[DFT (r2SCAN)] In-Zn-O in the amorphous phase (In:Zn at. ratio 1:5), O atom (bonded to 4 Zn; 3.79 Å from the defect) at interstitial H (charge +1; as a hydroxyl; nearest metals Zn at 2.5 Å, Zn at 2.5 Å, Zn at 2.5 Å, Zn at 2.6 Å and Zn at 2.7 Å) (remark: not checked against measurements; a learned potential made the glass; without the cell's charged background, about 0.2 eV higher per unit of positive charge; with the core hole its sign may differ): initial-state O 1s binding-energy shift (relative to its element's mean in the defect-free film) = -0.03 eV, initial-state O 1s binding-energy shift (relative to the same atom without the defect) = 0.15 eV
[r2SCAN-D4//ωB97X-D3(BJ)] gaseous (SiH2O)3, name: cyclotrisiloxane: adiabatic ionization energy = 10.07 eV
[RPBE ΔSCF on r2SCAN+rVV10 geometries] pristine Rh(111), C atom (bonded to H and 2 C) of intact adsorbed MgCp2, adsorbed at an areal density of 1.01/nm² (remark: its lab check passed, but had no case like this; partly dissociated, with a bond stretched by over 18%; at best metastable, as a reacted form is lower): core-level C 1s binding energy (from the Fermi level, calibrated to one measured line) = 283.93 eV
[PBE0-D3(BJ)//ωB97X-D3(BJ)] gas-phase dissociative ionization e⁻ + HfF(NMe2) → Hf(NMe2) + F⁺ + 2 e⁻ (remark: not checked against measurements): thermochemical threshold energy at 0 K = 24.12 eV
[RPBE//rev-vdW-DF2] dissociation of adsorbed SiCl3OH into adsorbed SiCl2OH and adsorbed Cl on the Ru/Si-terminated (110) surface of CsCl-type RuSi: energy of the transition state relative to the gas-phase reactant = 1.37 eV
[PBEsol on r2SCAN geometries] hafnium (P63/mmc), migration of the Ru interstitial (remark: not checked against measurements; a lower path may be missing; activation energies built on it missed their lab check): migration barrier (along [001]) = 0.25 eV, migration barrier (in all three dimensions) = 0.25 eV
[one-shot HSE06 on r2SCAN+rVV10 orbitals and geometries] freestanding HfO2 membrane with (011) faces and 8 cation layers, derived from the polar oIII polymorph (Pca2_1), polarization along the c axis, (1×2) surface cell, 1 O²⁻ added to the positive side and 1 removed from the negative side per 74 Å² (remark: not checked against measurements; rough, as the bare film leaves this phase): energy change from the bare film (per pair of charges put on the faces, negative if favorable) = 2.495 eV
[r2SCAN+rVV10] Si(100)-(2×1), with one H on each dimer atom, reaction RuO4 → RuO3* + O* (with further changes of bonds, opening one of the surface's Si-Si bonds, with one of its O inserted into a bond of the surface), 1.18 nm² cell (remark: other bonds change too; the path was followed in a higher electronic state): length of the new Ru-Si bond in the product = 2.41 Å, length of the new O-Si bond in the product = 1.62 Å
[transition-state theory on r2SCAN+rVV10] bare TiN(100), reaction [C6H5S]* + Ru(tmm)(CO)3 → [C6H5S]Ru(tmm)(CO)2* + CO (Ru(tmm)(CO)3 = tricarbonyl(trimethylenemethane)ruthenium) at a full inhibitor layer of benzenethiol (bound by PhSH → C6H5S* + ½ H2; 2.8 per nm²), 1.78 nm² cell, gas at 10 Pa (remark: not checked against measurements; a higher saddle may lie on the way; a spectator ligand has slipped on or left its metal; an unconfirmed saddle; its electronic state is in doubt; with estimated vibrations): Arrhenius activation energy of the reaction from the adsorbed state (250 °C) = 1.43 eV, log10 of the prefactor of the reaction from the adsorbed state in s⁻¹ (250 °C) = 11.3, log10 of the rate constant of the reaction from the adsorbed state in s⁻¹ (250 °C) = -2.5
[HSE06 ΔSCF on r2SCAN+rVV10 geometries] clean (0001)-oriented α-Al2O3 surface, Si atom (in H5Si2; bonded to 2 H and Si, and to O of the surface) of reacted Si2H6 (split into H5Si2 (on O) and H (on Al)), adsorbed at an areal density of 0.73/nm² (remark: not checked against measurements; other products may be lower): core-level Si 2p3/2 binding-energy shift (relative to Si bonded to 3 H and Si in gaseous Si2H6) = 0.46 eV
[DFT (r2SCAN)] zinc-blende Si0.5Ge0.5, Pd substitutional on Si (Pd_Si), ordered-alloy cell, N↑ − N↓ equivalent to 1 μB with defect charge -1 and 0 μB with defect charge -2 (remark: the spin is unsure; one charge would lose its carrier to a band): mass-weighted displacement ΔQ between the charge states (-1/-2) = 3.11 amu^½ Å, largest displacement of an atom between the charge states (-1/-2) = 0.19 Å
[r2SCAN on HSE06 geometries] beta-silicon nitride (P63/m), vacancy–Ti defect pair (V_N–Ti_Si), charge -3, spin 1, on the N site with 3 Si at a mean 1.74 Å, about Cs symmetry, nucleus: Si with 4 N at 1.67 to 1.74 Å, 4.96 Å from the atom with the most spin, mean of 2 alike (remark: the ground state is unsure): net spin on the atom (in its Voronoi cell) = 0.006 electrons